Computed values

Ge(100)-(2×1), with one Cl on each dimer atom, after replacing 4.7 Cl per nm² by F, 1.28 nm² cell by r²SCAN+rVV10 (remark: from a provisional projection) → mean F-Ge ICOHP for added fluorine bonded to 1 Ge -7.09 eV, ICOBI-derived mean bond order of F–Ge bonds formed by added F having 1 Ge in the first coordination shell 0.70